Computed values

hybrid DFT (HSE06) run on tetragonal Sc₄BAs₂ [I4/mmm], constrained to the Sc₄BSb₂ lattice finished: computed band gap = 0.0 eV
optPBE-vdW run on SrV2O4 [Cmcm] (remark: doubtful: it includes the strain energy of another functional's geometry) finished: formation energy = -2.6 eV/atom
HSE12s run on orthorhombic TaMo₃Pt₂Co₂ [Fmm2] finished: volume = 14 Å³/atom
HSE06+D3(BJ) run on monoclinic C₂H₄N₂S₂ [P2₁/c], at a pressure of 1 GPa (remark: doubtful) finished: hole mass (harmonic mean over directions) = 2.033 m_e
DFT (r2SCAN) run on cubic Sc₆In₂N [Fm3̄m] finished: lattice constant a = 9.015 Å, density = 4.655 g/cm³, mean distance to the nearest neighbour = 2.421 Å, shortest distance from Sc to its first shell of neighbours = 2.202 Å, longest distance from Sc to its first shell of neighbours = 2.202 Å
DFT-PBEsol run on rhombohedral PtCo₃Ga₄ [R3] finished: volume = 13 Å³/atom
MS-PBEl run on orthorhombic CrGeO₃ [Pmma], non-spin-polarized finished: density of states within about 0.2 eV of the Fermi level = 0.499 states/eV per atom
DFT (r2SCAN) run on L12 Pd₃Sn [Pm3̄m], -3% equibiaxial strain in (001), other strain components zero finished: energy relative to the unstrained cell = 36.82 meV/atom, mean in-plane stress, positive in tension = -13.28 GPa
SevenNet-0 (machine-learned potential) run on trigonal TiRu₂MoN₄ [P3̄m1] finished: volume = 11 Å³/atom
GFN1-xTB (tight binding) run on trigonal GaAl₅P₆ [P31m], -0.5% [112̄0] uniaxial strain finished: volume = 22 Å³/atom
DD-r²SCANH run on tetragonal carbon dioxide [P4₂/mnm] finished: computed smallest direct gap = 12.38 eV
optB86b-vdW run on Ta5CoSi2 [P-4m2] finished: formation energy = -0.2 eV/atom
DFT (r2SCAN) run on trigonal ordered Mg₀.₅Cd₀.₅BeS₂ [P3m1] finished: electron effective mass = 0.35 m_e
MACE-MPA-0 (machine-learned potential) run on Y6IrSe12 [R-3] (remark: without LO-TO splitting) finished: highest zone-center phonon = 176 cm-1
DFT (r2SCAN) run on A15 Ti₃Ir, +2% [001] uniaxial strain finished: density = 8.923 g/cm³, mean distance to the nearest neighbour = 2.564 Å, shortest distance from Ti to its first shell of neighbours = 2.469 Å, longest distance from Ti to its first shell of neighbours = 3.094 Å, mean transverse strain = -0.871 %
DFT-PBEsol run on tetragonal Co₂PtPd [P4/mmm] finished: bulk modulus = 232 GPa
PET-MAD-S 1.6+D3(BJ) (machine-learned potential) run on orthorhombic YAuSnS₃ [Cmcm] finished: formation energy = -1.2 eV/atom
DFT-PBEsol run on tetragonal DyCu₂Sn₂ [I4/mmm] finished: magnetic moment = 0.9 μB/atom
DFT-PBEsol run on Mn3FePd2Ni6 [Pmm2] finished: density = 9.247 g/cm³, mean distance to the nearest neighbour = 2.521 Å, lattice constant a = 3.520 Å, lattice constant b = 5.148 Å, lattice constant c = 7.785 Å, mean distance from the Pd site to its 12 nearest neighbours = 2.561 Å
DFT (r2SCAN) run on AgCuMgSiS4 [I-4] finished: hole mass (harmonic mean over directions) = 0.737 m_e
DFT (r2SCAN) run on CsSrH3 [Pm-3m], +1% uniaxial strain along [001] (remark: without LO-TO splitting) finished: highest zone-center phonon = 1052 cm-1
DFT (LDA) run on cubic NpSn₃ [Pm3̄m], biaxially strained by +3% in the (001) plane finished: density of states within about 0.4 eV of the Fermi level = 1.751 states/eV per atom, largest spin moment on one atom = 3.659 μB, energy relative to the unstrained cell = 14.52 meV/atom, mean in-plane stress, positive in tension = 2.997 GPa [experiment: unstrained NpSn3 (AuCu3 type, Pm-3m): ordered moment = 0.3 μB (for Np, Mössbauer resonance)]
DFT-PBEsol run on orthorhombic Ca₂LaPt₂PdGa₃ [Amm2], at a pressure of 3 GPa finished: volume = 19 Å³/atom
r²SCAN+rVV10 run on trigonal SrGe₂Te₃ [P3̄m1] finished: formation energy = -0.6 eV/atom